Calculated properties

O3 Sb1 Sr1 (R3, #146); LDA (remark: doubtful: it includes the strain energy of another functional's geometry); formation energy per atom -2.32 eV per atom
As1 Ni1 P1 Zr2 (P63/mmc, #194); BEEF-vdW (remark: doubtful: it includes the strain energy of another functional's geometry); formation energy per atom -1.13 eV per atom
Al4 Rh5 Zr1 (P4/mmm, #123); r2SCAN+SOC; formation energy per atom -1.09 eV per atom
Cu4 La3 O2 P4 (I4/mmm, #139); r²SCAN; formation energy per atom -1.57 eV per atom
K1 Rh1 S1 Se1 (C2/m, #12); LAK (remark: doubtful: it includes the strain energy of another functional's geometry); formation energy per atom -0.91 eV per atom
As1 Bi1 P1 Sb1 (P1, #1); MACE-MPA-0 (machine-learned potential); formation energy per atom 0.04 eV per atom
ordered Ta0.75Nb0.25B (Pm-3m, #221); MS-PBEl; formation energy per atom -0.60 eV per atom
Bi1 Pt2 Sn1 (P-6m2, #187); r2SCAN+SOC; formation energy per atom -0.33 eV per atom
Cu2 S3 Si1 (Imm2, #44); PBEsol; formation energy per atom -0.49 eV per atom
Nb1 Ti8 (I4/mmm, #139); PET-OMAD-S (machine-learned potential) (remark: doubtful: it relaxed to a cell whose proportions differ from the given one's by over 8%); formation energy per atom 0.06 eV per atom
Cs1 Li3 Nb3 S12 Ta1 (R-3, #148); MACE-MPA-0 (machine-learned potential); formation energy per atom -0.85 eV per atom
Fe5 Ir1 (P4/mmm, #123); PBEsol; formation energy per atom 0.01 eV per atom